Computed values

We ran LAK on r²SCAN geometries on an In atom (bonded to 5 O and 1 H; to 6 O without the defect; 1.86 Å from the defect) at interstitial H (charge -1; as H on metal; nearest metals Zn at 1.8 Å, In at 1.9 Å, In at 2.8 Å, Ga at 2.8 Å and In at 3.1 Å) in reduced-density amorphous InGaZnO<sub>4</sub> (ρ = 5.24 g cm⁻³) (remark: such values missed their lab check, which had only other elements; a learned potential made the glass; usually not the lowest form at this charge) and found that its quadrupole coupling C_Q of ¹¹⁵In is -271 MHz.